DFT results

Task: estimate the HSE06-D3(BJ)//r²SCAN+rVV10 result for the reaction La* + 3 Cl* + 2 H(Me2amd)(g) → La vacancy + LaCl(Me2amd)2(g) + 2 HCl(g) (Me2amd = N,N'-dimethylacetamidinate) at a top La atom (originally bonded to 8 Cl) on LaCl3(10-10) (1.96 nm² cell) (remark: r2SCAN+rVV10 missed its lab check on which materials etch).
Answer: energy of the overall reaction per atom removed 5.80 eV

Q: What does rev-vdW-DF2//r²SCAN+rVV10 give for the reaction Zr* + 4 F* + 4 iPrOH(g) → Zr vacancy + Zr(OiPr)4(g) + 4 HF(g) at a top Zr atom (originally bonded to 6 F) on (100) surface of β-ZrF$_{4}$ (1.54 nm² surface cell) (remark: r2SCAN+rVV10 missed its lab check on which materials etch)?
A: The energy of the overall reaction per atom removed is 4.28 eV.

Q: What does r²SCAN+rVV10 give for the reaction Pb* + 2 F* + 2 Sn(acac)2(g) → Pb vacancy + Pb(acac)2(g) + 2 SnF(acac)(g) at a top Pb atom (originally bonded to 7 F) on (111) surface of β-PbF$_{2}$ (1.35 nm² surface cell) (remark: this method missed its lab check on which materials etch; may include a rearrangement of the surface; the vacancy's form may be peculiar to r2SCAN+rVV10)?
A: The energy of the overall reaction per atom removed is 2.04 eV.

Q: What does ωB97M-V//r²SCAN+rVV10 give for the etch reaction SrF2(s) + 2 Hdmae(g) → Sr(dmae)2(g) + 2 HF(g) (dmae = 2-dimethylaminoethoxide) of bulk SrF2 (space group Fm-3m) (remark: only r2SCAN+rVV10 has a lab check's verdict)?
A: The energy of the overall reaction per atom removed is 5.25 eV.

Task: estimate the RPBE//r²SCAN+rVV10 result for the reaction Zr* + 4 F* + 4 C2H6(g) → Zr vacancy + Zr(C2H5)4(g) + 4 HF(g) at a top Zr atom (originally bonded to 6 F) on amorphous ZrF$_{4}$ (1.39 nm² surface cell) (remark: r2SCAN+rVV10 missed its lab check on which materials etch; one site of one small amorphous model).
Answer: energy of the overall reaction per atom removed 11.69 eV

Q: What does HSE06-D3(BJ)//r²SCAN+rVV10 give for the etch reaction LaF3(s) + 3 CH3SH(g) → La(SCH3)3(g) + 3 HF(g) of crystalline LaF$_{3}$ (space group P-3c1) (remark: only r2SCAN+rVV10 has a lab check's verdict)?
A: The energy of the overall reaction per atom removed is 6.83 eV.

Q: What does rev-vdW-DF2//r²SCAN+rVV10 give for the etch reaction SnF4(s) + 4 HI(g) → SnI4(g) + 4 HF(g) of bulk SnF4 (space group I4/mmm) (remark: only r2SCAN+rVV10 has a lab check's verdict)?
A: The energy of the overall reaction per atom removed is -1.09 eV.

Q: What does rev-vdW-DF2//r²SCAN+rVV10 give for the reaction Y* + 3 Hdmae(g) → Y vacancy holding 3 H + Y(dmae)3(g) (dmae = 2-dimethylaminoethoxide) at a top Y atom (originally bonded to 5 O) on bare bixbyite Y2O3(111) (1.94 nm² cell) (remark: r2SCAN+rVV10 missed its lab check on which materials etch)?
A: The energy of the overall reaction per atom removed is -0.30 eV.